As1 Br1 Cu2 (11-20) surface (space group P3m1), 3.5 Å film by PBEsol -> WF 4.92 eV
Mg5 Pb1 Se4 Te2 (space group Cm) by PET-OMat-S+D3(BJ) (machine-learned potential) -> volume per atom 29.2 Å³/atom
Mo1 N2 Ti1 (space group P-6), bismuth atom occupying a molybdenum lattice site (site 1 of 3), 1 in 9 by PBE -> substitution energy 5.37 eV
Ga1 In1 N2 (11-20) surface (space group P3m1), 10.1 Å film by HSE06@PBE -> valence band maximum below the vacuum level 6.09 eV
Au1 Co1 (space group P4/mmm) by PBEsol -> electronic DOS in a window of about ±0.4 eV centered on the Fermi energy 1.324 states/eV per atom, spin polarization near EF -76.25 %, maximum spin magnetic moment on a single atom 1.737 μB, mixing enthalpy (reference states: Au and Co, both in space group Fm-3m) 282.9 meV atom⁻¹
Ge3Si (space group P3m1), P substituting for Si (site 2 of 2), 12.5% P by HSE06 (remark: doubtful) -> M_tot per cell 0.000 μB, maximum spin magnetic moment on a single atom 0.000 μB
Cd5 Hg1 S3 Te3 (space group P3m1), antimony atom occupying a tellurium lattice site (site 2 of 3), 1 in 9 by PBEsol -> substitution energy 1.44 eV
Bi1 Sb3 Se6 (space group R3m) by PET-MAD-S 1.6+D3(BJ) (machine-learned potential) -> ΔHf -0.33 eV atom⁻¹
ε-gallium monotelluride, bromine atom occupying a tellurium lattice site (site 1 of 2), 1 in 16 by SevenNet-l3i5+D3(BJ) (machine-learned potential) -> substitution energy -0.28 eV
TaWMo (space group Cmmm) by PET-MAD-S 1.6 (machine-learned potential) -> ΔHf -0.06 eV atom⁻¹
Ag1 Cu2 Sn1 (100) surface (space group Pmn21), 6.7 Å film by PBE -> calculated band-gap energy 0.00 eV
WMoN2 (space group P3m1), (11-20) surface, 5.8 Å film by PBE -> electron affinity 4.11 eV